At the r2SCAN meta-GGA level, a Ga atom (bonded to 4 O at 1.82 to 1.88 Å) (the lower in coupling of 2 such) in amorphous GaZnO_x (Ga/Zn = 1/1) (defect-free, melt-quenched sample 3) (remark: such values missed their lab check; a learned potential made the glass; the sign means little, as η is near 1) shows a quadrupole coupling C_Q of ⁷¹Ga of -12.2 MHz and a field-gradient asymmetry η of 0.94.

According to rev-vdW-DF2, the reaction Al(acac)(CH3)2* → Al(acac)(CH3)* + CH3* on Al/Cu-terminated θ-CuAl2(101) (acac: acetylacetonate) (remark: this method puts whole depositions too far uphill) has a reaction energy (each species adsorbed separately) of -0.46 eV.

According to r2SCAN+rVV10, the reaction H2O(g) → OH* + H* (dissociative adsorption; OH goes to the In atom and H to the P atom) at two top atoms that face each other across a trough (bare In and bare P) on clean (110)-oriented InP surface (simulation cell of area 1.47 nm²) (remark: not checked against measurements) has an adsorption energy before reaction (negative if bound) of -0.99 eV and a reaction energy (from the separated reactants to the product) of -0.26 eV.

At the r2SCAN meta-GGA level, a free-standing [001] NW (diameter 0.77 nm) of Al3Hf (I4/mmm, #139) (Al3Ti-type (D022), 24 atoms per axial period, composition Al18Hf6) shows a share of the bulk's bonds lost in the ideal cut (bonds of up to 3.33 Å) of 36 % and a share of undercoordinated atoms in the ideal cut of 100 %.

At the DD-RSH-CAM level, Pd on Al's site in MgAl2O4 spinel (Fd-3m) shows a highest stable charge of 1 e and a lowest stable charge of -3 e.

According to LAK ΔSCF on r2SCAN geometries, a Zn atom (neighbours O at 1.90, 1.95 and 2.08 Å; H at 1.61 Å; nearest metal In at 3.21 Å; 1.61 Å from the defect) at interstitial H (charge -1; as H on metal; nearest metals Zn at 1.6 Å, Ga at 1.8 Å, Zn at 2.9 Å, Ga at 3.0 Å and Ga at 3.3 Å) in non-crystalline In–Ga–Zn oxide with [In]:[Ga]:[Zn] = 1:1:2 (remark: not checked against measurements; a learned potential made the glass; usually not the lowest form at this charge; includes a lasting rearrangement of the glass; without the cell's charged background, about 0.2 eV higher per unit of positive charge) has a core-level Zn 2p binding-energy shift (relative to its element's mean in the defect-free film) of -0.62 eV.

According to ωB97M-V/SMD//B3LYP-D4, the reaction in water of the HF2⁻ anion with the silicon nitride model compound SiF3-NHSiH3 to break the Si–N bond (4 additional explicit H₂O, etchant at 1 mol L⁻¹, associative reaction path) (remark: this method missed its lab check; the change with temperature is unreliable; ωB97M-V's Si-N barriers are far below those from measured etch rates) has a Gibbs energy barrier at 80 °C (largest rise from the reactants or any minimum reached first) of 33.5 kJ/mol and a log10 of the Eyring rate per bond in s⁻¹ (80 °C, 1 mol/L of etchant) of 7.9.

At the B3LYP-D4/C-PCM level, the first transition state for Al–Sb bond cleavage in AlCl2(H2O)-SbH2 (AlSb cluster model) by HF in water (3 further explicit waters, etchant at 1 mol/L, a path on which the metal first binds the new group; at this point: Al-F forms and H transfer) shows a Al-Sb distance (bond to the leaving group) of 2.666 Å, a magnitude of the imaginary frequency of 126 cm-1, a Al-F distance (forming bond) of 2.355 Å and an angle between the forming bond and the bond to the leaving group of 84 degrees.

At the PBEsol ΔSCF on r2SCAN+rVV10 geometries level, an Al atom (in C4H10Al; bonded to 2 C, and to 2 F of the surface) of reacted AlEt3 (split into C4H10AlF (with F from the slab, on F) and C2H5 (on Si)) on 2×1-reconstructed Si(100) slab with both atoms of every dimer singly F-terminated (θ = 0.85 nm⁻²) (remark: its lab check passed, but had no case like this; its calibration, in a metal, may not carry over; other products may be lower) shows a core-level Al 2p3/2 binding energy (from the vacuum level of the adsorbate-free surface, calibrated to one measured line) of 79.31 eV.

According to r2SCAN meta-GGA, migration of the Cl interstitial in tantalum nitride (P-6m2, #187) (in its equilibrium configuration Cl kicks out a host N atom and occupies its site) (remark: not checked against measurements; the small cell strains the interstitial, raising its energy; the small cell strains the saddle, raising its energy; a lower path may have been missed; reaching this path from the most stable site may cost more) has a migration barrier for diffusion in three dimensions (without zero-point energy) of 4.60 eV and a migration barrier for diffusion in three dimensions (with zero-point energy) of 4.58 eV.

According to optB86b-vdW on r2SCAN geometries, Ti migration by the vacancy mechanism in MoC (P-6m2) (on Mo's site, paired with a vacancy of Mo) (remark: not checked against measurements; activation energies built on it missed their lab check) has a migration barrier (within the (001) plane) of 3.05 eV, a upper bound on the migration barrier (in all three dimensions) of 3.33 eV and a top of the highest hop in which the guest moves (above the lowest guest-vacancy pair) of 1.81 eV.

According to PBEsol ΔSCF on r2SCAN geometries, an O atom (bonded to 1 Al at 2.01 Å, 1 Ti at 2.03 Å and 2 Hf at 2.09 to 2.12 Å; 2.4 Å from the defect's centre; 1.5 Å into the monoclinic HfO2(001) from the electrode's outer plane) at interstitial H (1.8 Å into the monoclinic HfO2(001) from the electrode's outer plane) in a stack of Ti3AlC(001)/monoclinic HfO2(001)/Ti3AlC(001) (remark: atoms' shifts narrowly missed their lab check; one small model of the interface; the stack's own moments are left out; the oxide's binding energies are probably too high) has a core-level O 1s binding energy (from the Fermi level, calibrated to one measured line) of 531.41 eV.

At the r2SCAN on HSE06 geometries level, the C_N–C_N center in boron nitride (F-43m, #216) (charge -1, spin 1/2, about C2v symmetry, nucleus: N with 4 B at 1.55 to 1.58 Å, 2.56 Å from the atom with the most spin, mean of 4 alike) shows a quadrupole coupling eQVzz/h of ¹⁴N of -0.23 MHz and a net spin on the atom (in its Voronoi cell) of 0.012 electrons.

At the DFT (PBEsol) level, S at the Σ5 (001) twist grain boundary in fcc Ir (1.35 solute atoms per nm²) (remark: the same calculation in r2SCAN missed its lab check) shows a segregation energy from its most stable site in bulk Ir (negative if bound) (most stable site) of -1.63 eV.

At the BEEF-vdW on rev-vdW-DF2 geometries level, an ordered monolayer of the amine C8H19N (R-NH2 → RNH2*, R = octyl) on bare Ag(111) substrate (3.97 molecules per square nanometre, with 2 in the computational cell) (remark: not checked against measurements; not every molecule is bonded to the surface) shows a reaction energy per molecule (from the uncoated surface and the gas, negative if favourable) of -0.74 eV.

According to HSE06 on r2SCAN+rVV10 geometries, O-deficient, Gd-doped monoclinic Hf0.25Zr0.75O2 (P21/c), 6.25% of cation sites holding Gd and 1.56% of O sites empty for charge neutrality (zero pressure, one Zr23Hf7Gd2O63 SQS) (remark: not checked against measurements; 4f levels left out) has a highest filled level relative to the polar Pca21 phase's (aligned at the anions) of 0.04 eV and a lowest empty level relative to the polar Pca21 phase's (aligned at the anions) of 0.41 eV.